First-principles data

At the r2SCAN+rVV10 level, ThSe₂ [Pnma] shows a magnetic moment per atom of 0.00 Bohr magnetons per atom.

At the PBE level, Ca₉Ge [Cmcm] shows a magnetic moment per atom of 0.00 Bohr magnetons per atom.